DFT results

Within rev-vdW-DF2, the saddle-point configuration for an inward O hop at the Ru(0001) surface (6 O adatoms per cell (10.5 per nm²), the least tightly bound one between its lowest-energy adsorbed and absorbed (up to 2.15 Å deep) states, the rest staying on the surface) is found to have a height h of O above the top atoms of the bare surface of -0.14 Å, a minimum O–Ru interatomic distance of 1.94 Å, a minimum separation between this O and the remaining O adatoms of 2.62 Å and a QTAIM charge of O of -0.91 e.

the activated complex for oxygen diffusion into the silicon-terminated (021) face of ZrSi2 (axes c < a < b, the most weakly bound atom of an adsorbed layer of 4.9 O atoms/nm² (3 per cell), with the others left on the surface, between its most stable site up to 2.58 Å deep and that 2.58 to 5.16 Å deep) was studied in rev-vdW-DF2, where its height h of O above the top atoms of the bare surface equals -3.49 Å, its minimum O–Si interatomic distance equals 1.66 Å, its minimum O–Zr interatomic distance equals 2.09 Å, its minimum separation between this O and the remaining O adatoms equals 4.22 Å and its QTAIM charge of O equals -1.54 e.

atomic O on the Mo/Si-terminated tetragonal MoSi2(110) surface (adsorbate density 9.3 O nm⁻² (5/cell), lowest-energy position of the weakest-bound atom, remaining adsorbates on the surface) was studied in rev-vdW-DF2, where its height h of O above the top atoms of the bare surface equals 0.94 Å, its minimum O–Si interatomic distance equals 1.72 Å, its minimum O–Mo interatomic distance equals 2.08 Å, its minimum separation between this O and the remaining O adatoms equals 2.54 Å and its QTAIM charge of O equals -1.50 e.